Computed values

W3Mo3Al2 (Pmm2), Si substituting for Al (site 1 of 2), 1 in 8 / GGA-PBEsol / density of states within about 0.4 eV of the Fermi level 0.427 states/eV per atom
RhPt2Zn4 (I4/mmm, #139), neutral Rh antisite on the Zn site (RhZn), simulation box of 28 atoms / HSE / density of states within about 0.4 eV of the Fermi level 0.256 states/eV per atom
Ti2Pt9Ge (P4/mmm), neutral Ti vacancy, 24-atom cell / SCAN / density of states within about 0.4 eV of the Fermi level 0.506 states/eV per atom
CuFe2S3 (Pnma, #62) / HSE / density of states within about 0.4 eV of the Fermi level 0.397 states/eV per atom
Co3Ga2Ge (Cmmm, #65), As incorporated on the Ge sublattice (AsGe), substituted fraction x = 1/4 / GGA-PBEsol / density of states within about 0.4 eV of the Fermi level 0.571 states/eV per atom / spin polarisation near the Fermi level 10.24 % / net spin moment of the cell 6.573 μB / largest spin moment on one atom 0.610 μB
α-SnO (P4/nmm, #129), Br incorporated on the O sublattice (BrO), substituted fraction x = 1/16 / OFR2 / density of states within about 0.4 eV of the Fermi level 0.117 states/eV per atom
Ni6CoPt (P-6m2, #187) / HSE12s (remark: doubtful: the cell isn't fully relaxed) / density of states within about 0.4 eV of the Fermi level 0.412 states/eV per atom / spin polarisation near the Fermi level -40.51 % / largest spin moment on one atom 2.076 μB / energy of mixing from Ni3Pt and Ni3Co in the P63/mmc structure -7.971 meV/atom
ScPtZn (Cmcm, #63), neutral Zn self-interstitial (Zn_i), simulation box of 36 atoms / HSE / density of states within about 0.4 eV of the Fermi level 0.349 states/eV per atom
Ti2Ga (Cmcm, #63), Hf incorporated on the Ti sublattice (HfTi) (next to 6 Ga and 6 Ti), doped with 6.25% hafnium / r²SCAN / density of states within about 0.4 eV of the Fermi level 0.920 states/eV per atom
Cr5MnRh6 (Cmmm, #65), Cu incorporated on the Cr sublattice (CuCr) (site 3 of 3), substituted fraction x = 1/15 / GGA-PBEsol (remark: not the ground state; doubtful) / density of states within about 0.4 eV of the Fermi level 1.050 states/eV per atom / net spin moment of the cell 0.070 μB / largest spin moment on one atom 2.775 μB / spin polarisation near the Fermi level 11.11 %
Pt5Sn (Cmmm, #65), neutral vacancy on the Sn sublattice (VSn), simulation box of 36 atoms / HSE / density of states within about 0.4 eV of the Fermi level 0.633 states/eV per atom
Ca2Pd4SnSi3 (P-4m2, #115) / BLYP / density of states within about 0.4 eV of the Fermi level 0.471 states/eV per atom
Nb6RuAu (Pm-3, #200), neutral vacancy on the Nb sublattice (VNb), simulation box of 32 atoms / HSE / density of states within about 0.4 eV of the Fermi level 0.608 states/eV per atom
Zr2Ti2VN5 (R-3m, #166) / r²SCAN (remark: doubtful: the cell's symmetry or starting geometry may have kept it from a lower structure) / density of states within about 0.4 eV of the Fermi level 0.486 states/eV per atom
Hf3NbAl8 (Cm), Ga substituting for Al (site 2 of 4), 1 in 24 / WC / density of states within about 0.4 eV of the Fermi level 0.418 states/eV per atom
Y3SeS2 (P-3m1, #164), neutral vacancy on the Y sublattice (VY) (next to 6 S), simulation box of 24 atoms / HSE / density of states within about 0.4 eV of the Fermi level 0.351 states/eV per atom